gold indium germanide Au8InGe2 (space group C2/m) by r2SCAN -> 5d-projected local density of states at the Fermi level per eV per gold atom 0.083, 5s-projected local density of states at the Fermi level per eV per indium atom 0.16, 5p-projected local density of states at the Fermi level per eV per indium atom 0.29, 4s-projected local density of states at the Fermi level per eV per germanium atom 0.074, 4p-projected local density of states at the Fermi level per eV per germanium atom 0.38
Ta2Ru3In (space group P4/mmm) by r2SCAN -> 5d-projected local density of states at the Fermi level per eV per tantalum atom 0.59, 4d-projected local density of states at the Fermi level per eV per ruthenium atom 0.52, 5s-projected local density of states at the Fermi level per eV per indium atom 0.035, 5p-projected local density of states at the Fermi level per eV per indium atom 0.050
lanthanum rhodium iridium silicide La2Rh3IrSi4 (space group P-4m2) by r2SCAN -> 5d-projected local density of states at the Fermi level per eV per lanthanum atom 0.74, 4f-projected local density of states at the Fermi level per eV per lanthanum atom 0.088, 4d-projected local density of states at the Fermi level per eV per rhodium atom 0.41, 5d-projected local density of states at the Fermi level per eV per iridium atom 0.32, 3p-projected local density of states at the Fermi level per eV per silicon atom 0.26
Pd2Ni6LaCaB2 (space group P6/mmm) by r2SCAN -> 3d-projected local density of states at the Fermi level per eV per calcium atom 0.18, 5d-projected local density of states at the Fermi level per eV per lanthanum atom 0.26, 4f-projected local density of states at the Fermi level per eV per lanthanum atom 0.031, 3d-projected local density of states at the Fermi level per eV per nickel atom 0.29, 4d-projected local density of states at the Fermi level per eV per palladium atom 0.25, 2p-projected local density of states at the Fermi level per eV per boron atom 0.21